Calculated properties

With r²SCAN, we obtain for an O atom (bonded to 1 In and 2 Ga; 3.25 Å from the defect) at interstitial H (charge +1; as a hydroxyl; nearest metals Ga at 2.4 Å, Ga at 2.6 Å, Ga at 2.7 Å, In at 2.8 Å and In at 2.9 Å) in amorphous In-Ga oxide (In:Ga = 1:5) (remark: not checked against measurements; a learned potential made the glass; without the cell's charged background, about 0.2 eV higher per unit of positive charge; with the core hole its sign may differ) an O 1s XPS binding energy shift (initial-state approximation) referenced to the mean of all O sites in the defect-free film of -0.09 eV and an initial-state O 1s core-level binding energy shift relative to the same atom in the defect-free structure of -0.04 eV.
With optB88-vdW//rev-vdW-DF2, we obtain for CF3C(O)CC(CF3)O* → CF2C(O)CC(CF3)O* + F* on Al/Cu-terminated η2-CuAl(001) (axes b < c < a) (remark: the same calculation in rev-vdW-DF2 missed its lab check) an activation energy from the adsorbed reactant of 0.17 eV.
Calculations on an O atom (bonded to C, and to Hf of the surface; accepting an H bond from N) of intact adsorbed CO2 on aminated monoclinic HfO2(001), with 3.8 bridging NH2 and 3.8 bridging OH per nm² (coverage 0.95 per nm²) with r²SCAN ΔSCF on r²SCAN+rVV10 geometries (remark: its lab check passed, but had no case like this; the surface is metastable, as it has a lower form; at best metastable, as a reacted form is lower) yield a binding energy Eb of the oxygen 1s level with respect to the vacuum level of the surface without adsorbates (calibrated to one measured line) of 535.87 eV, an O 1s binding energy shift relative to the substrate peak of 1.16 eV, an initial-state contribution to the O 1s core-level shift relative to the substrate peak of 0.08 eV and an O 1s XPS shift due to final-state effects, measured from the substrate's own peak of 1.08 eV.
Calculations on an O atom (bonded to 3 Ga; 3.20 Å from the defect) at an O vacancy (charge 0; the missing O was bonded to 2 Ga and 1 Zn; nearest metals Ga at 1.4 Å, Ga at 1.6 Å, Zn at 2.3 Å, Ga at 2.8 Å and Ga at 3.2 Å) in amorphous Ga-Zn oxide (Ga:Zn = 5:1) with r²SCAN (remark: not checked against measurements; a learned potential made the glass; with the core hole its sign may differ) yield an O 1s XPS binding energy shift (initial-state approximation) referenced to the mean of all O sites in the defect-free film of 0.04 eV and an initial-state O 1s core-level binding energy shift relative to the same atom in the defect-free structure of -0.26 eV.
Calculations on the N-N pair (N(O)–N(O)) in rutile GeO2 (space group P4_2/mnm, tetragonal) (charge +1, spin 1/2, about C1 symmetry, nucleus: Ge with 5 O at 1.87 to 1.89 Å and 1 N at 2.08 Å, 3.11 Å from the atom with the most spin) with r²SCAN on HSE06 geometries (remark: this charge is never the stable one; the isotropic part lacks core polarization) yield an isotropic component of the germanium-73 hyperfine tensor of -25.8 MHz and a b(⁷³Ge) (hyperfine tensor with A∥ = a + 2b) of -1.85 MHz.
With r²SCAN, we obtain for C on O's site in rutile SnO2 (space group P42/mnm) (charge -1, 1 unpaired electron) a minimum principal value of the onsite force-constant tensor Φii of the carbon atom of 4.6 eV/Å², an intermediate principal value of the onsite force-constant tensor Φii of the carbon atom of 20.8 eV/Å² and a C self-force constant along the stiffest principal axis of 33.4 eV/Å².
With r²SCAN molecular dynamics, we obtain for the N PKA in Si2N2O (sinoite structure, axes c < b < a, bonded to 3 Si, 200-atom cell at 0 K, kicked along [0.71 -0.33 1], 32° from pointing at a bonded neighbour, on a line that passes 0.9 Å from the Si atom 1.4 Å ahead, one trajectory after a recoil of 29.7 eV) a time to peak potential energy of 49.8 fs, a PKA displacement at the potential energy maximum of 4.87 Å, a N–N distance of closest approach in the simulation cell of 2.05 Å, a shortest N-O interatomic distance in the supercell during the trajectory of 1.41 Å, a shortest N-Si interatomic distance in the supercell during the trajectory of 1.23 Å and an O–O distance of closest approach in the simulation cell of 2.31 Å.
Calculations on the recoil ejection of S from the surface of S-modified Cu(111) (18.2 S nm⁻² added to the bare surface) (kick along the outward normal to the S atom, which has 3 S-Cu bonds to the surface and is outermost, 0.66 nm² cell at 0 K, one trajectory after a recoil of 5.235 eV) with r²SCAN molecular dynamics yield a restoring force on the sulfur atom at t = 9.6 fs of 3.19 eV/Å, a restoring force on the sulfur atom at t = 21.47 fs of 2.77 eV/Å, a restoring force on the sulfur atom at t = 37.21 fs of 1.69 eV/Å, a restoring force on the sulfur atom at t = 54.62 fs of 1.06 eV/Å, a restoring force on the sulfur atom at t = 84.21 fs of 0.53 eV/Å and a restoring force on the sulfur atom at t = 122.43 fs of 0.26 eV/Å.
With HSE, we obtain for the Hf-Zn pair (Hf(Al)–Zn(Al)) in AlN (aluminum nitride) (charge +1, spin 1/2, about Cs symmetry, nucleus: Hf with 5 N at 2.02 to 2.94 Å, part of the defect, 4.98 Å from the atom with the most spin) (remark: the isotropic part lacks core polarization) a ¹⁷⁷Hf principal hyperfine coupling constant (smallest in magnitude) of 8.76 MHz, a principal component of A(¹⁷⁷Hf) with the second-largest magnitude of 8.93 MHz and a ¹⁷⁷Hf HFC principal value Aii (greatest in magnitude) of 11.8 MHz.
With r²SCAN, we obtain for the Be-Si pair (Be(In)–Si(In)) in InP (indium phosphide) (charge 0, Cs symmetry, local vibrational mode: the 3rd highest of 12 found about its light atoms) (remark: further local modes may be missing; the cell may be too small) a ν_harm of 408 cm^-1, a harmonic mode frequency ω (64-site supercell, Brillouin zone sampled at one point) of 408 cm^-1 and a harmonic LVM frequency ω with ³⁰Si instead of ²⁸Si as the defect Si atom of 400 cm^-1.
With DD-r²SCAN, we obtain for Au replacing Al (Au(Al)) in sapphire (Al2O3) (net spin 2 μB at charge 0 and 1 μB at charge -1) a total mass-weighted distortion ΔQ (0/-1) of 2.88 amu^½ Å and a ΔR_max between charge states 0 and -1 of 0.18 Å.
With transition-state theory on r²SCAN+rVV10, we obtain for a single iridium adatom at the B-type step edge, with its triangular microfacet, on gold (111) (remark: this method missed its lab check on barriers; the adatom is metastable, as it's lower once it enters or rearranges the surface; functionals disagree on its spin) a per-path rate constant for interlayer hopping down the step at 25 °C of 940 s⁻¹, a per-path rate constant for interlayer hopping down the step at 100 °C of 70000 s⁻¹, a per-path rate constant for interlayer hopping down the step at 250 °C of 9.6e+06 s⁻¹ and a per-path rate constant for interlayer hopping down the step at 400 °C of 1.5e+08 s⁻¹.
Calculations on the band of the N-H stretch of hydrogen-bonded NH2 bonded to Si (the lower in wavenumber of 2 such; one mode per cell) at the reacting site before the step N-Hf(NH2)(NMe2)2* + NH3 → N-Hf(NH2)2(NMe2)* + HNMe2 (earlier: Hf(NMe2)4 binds at N-H and loses NMe2 as HNMe2, then NH3 replaces the grafted group's NMe2 with NH2, releasing HNMe2) on β-Si3N4(0001) with 6.0 NH2/nm² and 6.0 NH/nm² (1.5 nm² cell) with r²SCAN+rVV10 yield an average length of the bonds undergoing the stretching vibration of 1.024 Å, a Cartesian interatomic force constant along the bond of 36.8 eV/Å² and a dHB(H···N) of 2.08 Å.
With HSE06 on r²SCAN geometries, we obtain for the 90 O atoms in amorphous oxide with a metal composition of In:Ga:Zn = 2:1:3 (defect-free, quenched sample 5) (remark: such values missed their lab check; a learned potential made the glass) an average absolute nuclear quadrupole coupling constant C_Q of ¹⁷O across all sites of 3.33 MHz, a mean absolute ¹⁷O C_Q of the 31 OM3 sites (M = metal) of 4.79 MHz and a mean absolute ¹⁷O C_Q of the 58 OM4 sites (M = metal) of 2.58 MHz.
Calculations on a Zn interstitial defect (Zn(i)) in MgAl2O4 spinel (space group Fd-3m, cubic) with r²SCAN yield a shortest Zn–O separation, defect charge 0 of 1.88 Å and a shortest Zn–O separation, defect charge -2 of 2.02 Å.
With HSE, we obtain for a silicon vacancy close to the Si(001)/Si3N4 interface (9.3 Å into the Si from interface 1, at a site bonded to 4 Si, Fermi level at the VBM of Si, against Si) (remark: one site in one model; the defect moves or rebonds away from this site; not checked against measurements) a formation energy for a defect charge of -1 of 4.73 eV.